the reaction BF2* → BF* + F* on Rh(100) by harmonic transition-state theory on rev-vdW-DF2 (remark: this method missed its lab check on barriers) -> log10 of the forward rate constant in s⁻¹ (200 °C) 4.5, log10 of the forward rate constant in s⁻¹ (300 °C) 5.8, log10 of the forward rate constant in s⁻¹ (400 °C) 6.8, log10 of the backward rate constant in s⁻¹ (300 °C, per site at unit coverages) 7.2
reaction Ir(Me-amd)(CO)2* → Ir(Me-amd)(CO)* + CO* on Ir(111) precovered with 1.9 Me-amd per nm², 1.61 nm² cell, Me-amd: N,N'-dimethylacetamidinate by harmonic transition-state theory on optB88-vdW//rev-vdW-DF2 (remark: the same calculation in rev-vdW-DF2 missed its lab check on clean surfaces' barriers; may be too fast, as any rise to the separated fragments isn't counted) -> log10 of the forward rate constant in s⁻¹ (200 °C) 10.9, log10 of the forward rate constant in s⁻¹ (300 °C) 11.2, log10 of the forward rate constant in s⁻¹ (400 °C) 11.4, log10 of the reaction probability per collision from the gas (300 °C, if the layer doesn't block it) 0.0
the reaction Mo((CH3)3CN)2(N(CH3)2)2* → Mo((CH3)3CN)2(CH3NCH2)(N(CH3)2)* + H* on Mo(321) precovered with 5.4 Al per nm², 1.67 nm² cell by harmonic transition-state theory on rev-vdW-DF2 (remark: this method missed its lab check on clean surfaces' barriers; may be too fast, as any rise to the separated fragments isn't counted) -> log10 of the forward rate constant in s⁻¹ (200 °C) 9.7, log10 of the forward rate constant in s⁻¹ (300 °C) 10.4, log10 of the forward rate constant in s⁻¹ (400 °C) 10.9, log10 of the reaction probability per collision from the gas (300 °C) 0.0
the reaction Al(C2H5)3* → Al(C2H5)2* + C2H5* on Al/Co-terminated CoAl(110) precovered with 2.2 CH2CHCH2 per nm², 0.91 nm² cell by harmonic transition-state theory on RPBE//rev-vdW-DF2 (remark: an adsorbed state may be short-lived; no saddle, as the path falls straight to the products; may be too fast, as any rise to the separated fragments isn't counted; the reactant is unbound in this method, so this means little) -> log10 of the forward rate constant in s⁻¹ (200 °C) 6.4, log10 of the forward rate constant in s⁻¹ (300 °C) 7.2, log10 of the forward rate constant in s⁻¹ (400 °C) 7.8
Ru(acac)3* -> Ru(CH₃C(O)CHC(CH₂)O)(acac)2* + H* on Ru(0001), B precoverage 23.9 per nm², 1.59 nm² cell, acac: acetylacetonate by harmonic transition-state theory on r2SCAN+rVV10//rev-vdW-DF2 (remark: the same calculation in rev-vdW-DF2 missed its lab check on clean surfaces' barriers; the surface itself rearranges; the layer rearranges into a lower form than its reference; the search may have missed a lower arrangement of the layer; may be too fast, as any rise to the separated fragments isn't counted) -> log10 of the forward rate constant in s⁻¹ (200 °C) 0.2, log10 of the forward rate constant in s⁻¹ (300 °C) 2.4, log10 of the forward rate constant in s⁻¹ (400 °C) 4.0, log10 of the reaction probability per collision from the gas (300 °C) -2.9
reaction Rh(CO)* → Rh* + CO* on Si-terminated MnP-type RhSi(011) (axes b < a < c) precovered with 2.5 Cl per nm², A = 1.58 nm² by harmonic transition-state theory on RPBE//rev-vdW-DF2 -> log10 of the forward rate constant in s⁻¹ (200 °C) -1.2, log10 of the forward rate constant in s⁻¹ (300 °C) 1.2, log10 of the forward rate constant in s⁻¹ (400 °C) 2.9, log10 of the backward rate constant in s⁻¹ (300 °C, per site at unit coverages) 8.8
*CH₂CC → *CH₂ + *C2 on the Al-terminated (100) facet of NiAl by harmonic transition-state theory on RPBE//rev-vdW-DF2 -> log10 of the forward rate constant in s⁻¹ (200 °C) -3.4, log10 of the forward rate constant in s⁻¹ (300 °C) -0.4, log10 of the forward rate constant in s⁻¹ (400 °C) 1.7, log10 of the backward rate constant in s⁻¹ (300 °C, per site at unit coverages) -0.2
reaction dmap* → CH3CHCH2N(CH3)CH3* + O* on Al/Cu-terminated θ-CuAl2(101), dmap: 1-dimethylamino-2-propoxide by harmonic transition-state theory on rev-vdW-DF2 (remark: this method missed its lab check on barriers; the barrier may be too low, as DFT didn't follow the whole path) -> log10 of the forward rate constant in s⁻¹ (200 °C) 2.2, log10 of the forward rate constant in s⁻¹ (300 °C) 4.1, log10 of the forward rate constant in s⁻¹ (400 °C) 5.5, log10 of the backward rate constant in s⁻¹ (300 °C, per site at unit coverages) -2.4